SevenNet-0 (machine-learned potential) gives NbZrSr₂O₆ (P4/mmm, #123) a bulk elastic modulus of 157 GPa.
DFT (LDA) predicts that VReS₂Se₂ (P3m1, #156) has a density of states within about 0.2 eV of the Fermi energy of 0.810 states/eV per atom.
PET-OMat-S (machine-learned potential) gives LiNaH₂S₂ (Pccm, #49) a formation energy of -0.74 eV/atom.
DFT-r2SCAN predicts that VNaS₂ (P-3m1, #164) (remark: doubtful: it includes the strain energy of another functional's geometry) has a formation energy of -1.33 eV/atom.
DFT-PBE gives PbSi₅N₈ (Pm, #6) a D_calc of 4.681 g/cm³, a mean distance to the closest neighbouring atom of 1.773 Å, a lattice parameter a of 7.735 Å, a length of lattice vector b of 3.017 Å, a unit-cell parameter c of 7.929 Å and a lattice angle β of the conventional cell of 118.2 °.
HSEsol gives a nanosheet of TiZrHf₂S₈ an E_vac − E_VBM of 6.85 eV.
SCAN predicts that ordered Ga₀.₅Al₁.₅O₃ (R-3, #148) (remark: doubtful: it includes the strain energy of another functional's geometry) has an energy difference ΔE with respect to the R3 ordered configuration of 3.183 meV per atom.
DFT-PBE gives FeNi (C2/m, #12) (-1.5% biaxial strain in the (100) plane) a longest Fe bond length in the first coordination shell of 2.590 Å and an out-of-plane strain normal to (100) of 0.938 %.
GFN1-xTB (tight binding) predicts that SnC₇ (Cm, #8) (remark: doubtful: it relaxed to a cell whose proportions differ from the given one's by over 8%) has a bulk elastic modulus of 142 GPa.
DFT-PBEsol predicts that In2AgCu (P-6m2) has a mean ρ0 × λ over crystal directions of 9.279 10⁻¹⁶ Ω m², a basal-plane resistivity scaling figure of merit (ρ0λ) of 8.847 10⁻¹⁶ Ω m², a ρ × λ parallel to the c axis of 10.28 10⁻¹⁶ Ω m², a VRH Poisson's ratio of 0.405, an aggregate compressional wave velocity VP of 3.367 km/s and a shear sound speed (polycrystalline) of 1.348 km/s.
HSE03 gives AgLaOS (I-4m2, #119) a calculated band gap of 1.14 eV.
DFT (LDA) gives SnTaSe₄ (P2/m, #10) (remark: doubtful: it includes the strain energy of another functional's geometry) a formation energy of -0.53 eV/atom.